According to LAK on r2SCAN geometries, an O atom (bonded to 3 Ga; 3.22 Å from the defect) at an O vacancy holding two H (charge +2; as one H on metal and a hydroxyl; the missing O was bonded to 4 Ga; nearest metals Ga at 1.8 Å, Ga at 2.0 Å, Ga at 2.2 Å, Ga at 2.2 Å and Ga at 3.3 Å) in non-crystalline In-Ga oxide of metal composition In:Ga = 1:2 (remark: such values missed their lab check; a learned potential made the glass) has a quadrupole coupling C_Q of ¹⁷O of 4.64 MHz.

At the transition-state theory with Eckart tunneling on r2SCAN-D4//ωB97X-D3(BJ) level, the gas-phase ligand-exchange reaction HfF4 + Si2H6 → HfHF3 + SiH3SiH2F (remark: not checked against measurements) shows a log10 of the rate constant in cm³ molecule⁻¹ s⁻¹ (100 °C, high-pressure limit) of -26.6, a log10 of the rate constant in cm³ molecule⁻¹ s⁻¹ (200 °C, high-pressure limit) of -24.0, a log10 of the rate constant in cm³ molecule⁻¹ s⁻¹ (300 °C, high-pressure limit) of -22.2 and a log10 of the rate constant in cm³ molecule⁻¹ s⁻¹ (400 °C, high-pressure limit) of -21.0.

According to rev-vdW-DF2//r2SCAN+rVV10, the reaction AlI* + F* + HI(g) → AlI2* + HF(g) at a top Al atom (originally bonded to 4 F and 2 O) on AlOF in amorphous form (rebuilt surface structure, A_cell = 1.39 nm²) (remark: not checked against measurements; a state may be metastable; one site of one small amorphous model) has a reaction energy of the ligand's uptake of 0.78 eV.

According to DFT-PBEsol, wurtzite Al0.75Sc0.25N with C on 4.17% of the anion sites and O on 4.17% of the anion sites (stress-free, one quasi-random Al36Sc12C2N44O2 cell, single domain) (remark: not checked against measurements) has an elastic constant C11 of 311 GPa, an elastic constant C12 of 153 GPa, an elastic constant C13 of 125 GPa, an elastic constant C33 of 210 GPa and an elastic constant C44 of 102 GPa.

At the binary-encounter-Bethe (BEB) theory on Hartree-Fock orbitals with an ωB97M-V threshold level, gaseous AuBr2 (name: gold dibromide) (remark: not checked against measurements; Hartree-Fock's electronic state may differ from DFT's) shows a peak total electron-impact ionization cross section of 12.3 Å² and an electron energy at the peak of the ionization cross section of 69 eV.

According to r2SCAN ΔSCF, an O atom (of a hydroxyl; neighbours Zn at 2.03 Å (which has 4 O), In at 2.21 Å (6 O), In at 2.62 Å (6 O); H at 0.978 Å; 0.98 Å from the defect) at an O vacancy holding two H (charge +2; as one H on metal and a hydroxyl; the missing O was bonded to 1 In, 1 Ga and 2 Zn; nearest metals Ga at 1.8 Å, Zn at 2.1 Å, In at 2.3 Å, Zn at 2.5 Å and Zn at 3.3 Å) in amorphous InGaZnO4 generated with a cooling rate of 270 K/ps (remark: a learned potential made the glass; without the cell's charged background, about 0.2 eV higher per unit of positive charge) has a core-level O 1s binding-energy shift (relative to its element's mean in the defect-free film) of 0.81 eV.

At the rev-vdW-DF2 level, Ni2Si(100) (δ phase, Ni termination) with C on one top-plane Ni site (off-site relaxation of C, indices for a cell with b < a < c) (remark: this method missed its lab check on pure metals) shows a segregation energy (from the like site 4.4 Å deep, negative if this site is favored) of -1.65 eV.

At the DFT-HSE06 level, H on P's site in zinc-blende GaP (space group F-43m) (with the pure elements as reservoirs) (remark: not checked against measurements) shows a formation energy with Fermi level in mid gap of 3.48 eV, a most stable charge with Fermi level in mid gap of 0.00 e, a formation energy with Fermi level at valence band top (charge +2) of 1.90 eV, a formation energy with Fermi level at valence band top (charge 0) of 3.48 eV, a formation energy with Fermi level at valence band top (charge -1) of 5.06 eV and a formation energy with Fermi level at valence band top (charge -2) of 6.80 eV.

According to optB88-vdW//rev-vdW-DF2, the reaction RuCl2(CO)3(g) + O3(g) → Ru(s) + 3 CO2(g) + Cl2(g) (remark: this method missed its lab check, putting depositions too far uphill) has an electronic reaction energy of -6.84 eV, a reaction free energy with each gas at 1 bar (200 °C) of -7.76 eV, a reaction free energy with each gas at 1 bar (300 °C) of -7.96 eV and a reaction free energy with each gas at 1 bar (400 °C) of -8.15 eV.

According to optB88-vdW//r2SCAN+rVV10, the reaction C6H6N* + H* → aniline at a full inhibitor layer of aniline (bound by aniline + OH* → C6H6N* + H2O; 2.7 per nm²) on amorphous MoO3 with 4.1 OH per nm² (a model of molybdenum's native oxide) (1.46 nm² cell) (remark: r2SCAN+rVV10 missed its lab check on layers' densities and losses; a structure isn't fully relaxed; one patch of a glass that a learned potential made) has a reaction energy (to the separated products) of 0.93 eV.

According to RPBE ΔSCF on r2SCAN+rVV10 geometries, a surface Co atom (bonded to 7 Si, and to Zr of the adsorbate; 0.4 Å below the adsorbate-free surface's top heavy atom) beside intact adsorbed ZrCl4 on bare CoSi2(111), ending in a Si-Co-Si trilayer (coverage 0.91 per nm²) (remark: its lab check passed, but had no case like this; its calibration, in a metal, may not carry over; at best metastable, as a reacted form is lower) has a core-level Co 2p3/2 binding energy (from the Fermi level, calibrated to one measured line) of 778.74 eV.

At the r2SCAN+rVV10 level, the 180° DW on (31-40) in wurtzite-type InN (IDB*, kink density 1 per 3.5 cells, wall displacement via kink migration, εxx = εyy = -4% with z along the polar axis) (remark: not checked against measurements; one structure has almost no gap) shows a wall energy of 312.7 mJ/m² and a barrier for the whole wall to move one step of 159.0 mJ/m².

At the r2SCAN+rVV10 level, strontium-doped Hf0.5Zr0.5O2 in the polar Pca2_1 phase, Sr on 3.12% of cation sites with compensating V_O on 1.56% of O sites ((111) thin film under -1% epitaxial strain, equal biaxial, one Zr16Hf15SrO63 SQS supercell, single-domain, Cartesian 1 along the longest lattice vector of the polar cell, 3 along +P with fluorite as the zero of polarization) (remark: not checked against measurements) shows a piezoelectric constant e33 of -1.71 C/m², a piezoelectric constant e31 of -1.28 C/m², a piezoelectric constant e32 of -1.79 C/m², a piezoelectric constant e15 of -0.18 C/m² and a piezoelectric constant e24 of 0.63 C/m².

At the ωB97M-V//ωB97X-D3(BJ) level, the reaction TeCl(NH2)(g) + e⁻ → Te(NH2)⁺(g) + Cl⁻(g) + e⁻ (remark: not checked against measurements; a ground state's spin is unsure) shows a thermochemical threshold energy at 0 K of 7.32 eV.

According to r2SCAN+rVV10, the reaction O-H* + SiMe3(NEt2) → O-SiMe3* + HNEt2 (first ligand exchange) on α-Al2O3(0001), hydroxylated, 15.3 bridging OH groups/nm² (1.37 nm² surface cell) (remark: not checked against measurements) has an adsorption energy before reaction (negative if bound) of -0.80 eV, a reaction energy (from the separated reactants to the separated products) of -0.57 eV, a reaction energy (from the separated reactants to the separated products, at the best site found) of -0.66 eV, a reaction energy (from the separated reactants to the adsorbed products, before desorption) of -1.04 eV and a desorption energy of the gaseous product of 0.47 eV.

At the DFT-r2SCAN level, nickel diffusion by exchange with a vacancy in hafnium nitride (HfN) (space group Fm-3m) (occupying the N lattice site, associated with a missing N atom) shows a Bader charge of Ni (at the transition state) of -1.02 e, a magnetic moment of Ni (at the transition state) of 0.0 μB, a relaxation volume (at the transition state) of 12.3 Å³, a shortest Ni-Hf distance (at the transition state) of 2.16 Å and a shortest Ni-N distance (at the transition state) of 2.28 Å.